Ba2SrCaSb2O (Immm), n-type carriers; r²SCAN + SOC (remark: The undoped crystal's own electrons and holes change the coefficient by 10 μV/K or more up to 10¹⁸ per cm³ at 900 K, and the second set's often at heavier doping and lower temperature too. Those values hang on the gap, and on giving electrons and holes the same relaxation time. r2SCAN usually makes a gap too narrow. HSE06 gives these bands a gap of 0.76 eV); Seebeck coefficient at 600 K (doping 1e+18 per cm³) -414 μV/K; Seebeck coefficient at 600 K (doping 1e+19 per cm³) -229 μV/K; Seebeck coefficient at 600 K (doping 1e+20 per cm³) -85 μV/K
SrAl2SiO3N2 (P212121), holes; HSE06 + SOC (remark: The holes are so heavy that they may hop rather than move in bands, which the calculation assumes); Seebeck coefficient at 600 K (doping 1e+18 per cm³) 770 μV/K; Seebeck coefficient at 600 K (doping 1e+19 per cm³) 571 μV/K; Seebeck coefficient at 600 K (doping 1e+20 per cm³) 373 μV/K; Seebeck coefficient at 600 K (doping 1e+21 per cm³) 177 μV/K
SmAsO4 (I41/amd), electrons; HSE06 hybrid DFT; Seebeck coefficient at 600 K (doping 1e+18 per cm³) -482 μV/K; Seebeck coefficient at 600 K (doping 1e+19 per cm³) -287 μV/K; Seebeck coefficient at 600 K (doping 1e+20 per cm³) -117 μV/K
Sb2Te2S (R-3m), holes; r²SCAN + SOC (remark: The undoped crystal's own electrons and holes change the coefficient by 10 μV/K or more up to 10¹⁸ per cm³ at 300 K, up to 10¹⁹ at 600 K and up to 10¹⁹ at 900 K, and the second set's often at heavier doping and lower temperature too. Those values hang on the gap, and on giving electrons and holes the same relaxation time. r2SCAN usually makes a gap too narrow. HSE06 gives these bands a gap of 0.15 eV); Seebeck coefficient at 600 K (doping 1e+18 per cm³) 62 μV/K; Seebeck coefficient at 600 K (doping 1e+19 per cm³) 227 μV/K; Seebeck coefficient at 600 K (doping 1e+20 per cm³) 188 μV/K; Seebeck coefficient at 600 K (doping 1e+21 per cm³) 85 μV/K
BiSbTe2S (R3m), electrons; r²SCAN + SOC (remark: The undoped crystal's own electrons and holes change the coefficient by 10 μV/K or more up to 10¹⁸ per cm³ at 300 K, up to 10¹⁹ at 600 K and up to 10¹⁹ at 900 K, and the second set's often at heavier doping and lower temperature too. Those values hang on the gap, and on giving electrons and holes the same relaxation time. r2SCAN usually makes a gap too narrow. HSE06 gives these bands a gap of 0.05 eV); Seebeck coefficient at 600 K (doping 1e+18 per cm³) -72 μV/K; Seebeck coefficient at 600 K (doping 1e+19 per cm³) -165 μV/K; Seebeck coefficient at 600 K (doping 1e+20 per cm³) -88 μV/K
Sc2Te3 (C2/m), holes; HSE06 + SOC; Seebeck coefficient at 600 K (doping 1e+18 per cm³) 55 μV/K; Seebeck coefficient at 600 K (doping 1e+19 per cm³) 212 μV/K; Seebeck coefficient at 600 K (doping 1e+20 per cm³) 102 μV/K
Rb6AlSb3 (P21/m), n-type carriers; r²SCAN + SOC (remark: The undoped crystal's own electrons and holes change the coefficient by 10 μV/K or more up to 10¹⁸ per cm³ at 900 K, and the second set's often at heavier doping and lower temperature too. Those values hang on the gap, and on giving electrons and holes the same relaxation time. r2SCAN usually makes a gap too narrow. HSE06 gives these bands a gap of 0.89 eV); Seebeck coefficient at 600 K (doping 1e+18 per cm³) -426 μV/K; Seebeck coefficient at 600 K (doping 1e+19 per cm³) -240 μV/K; Seebeck coefficient at 600 K (doping 1e+20 per cm³) -118 μV/K; Seebeck coefficient at 600 K (doping 1e+21 per cm³) -39 μV/K
MgCdTe2 (P3m1), n-type carriers; HSE06 + SOC; Seebeck coefficient at 600 K (doping 1e+18 per cm³) -338 μV/K; Seebeck coefficient at 600 K (doping 1e+19 per cm³) -157 μV/K; Seebeck coefficient at 600 K (doping 1e+20 per cm³) -48 μV/K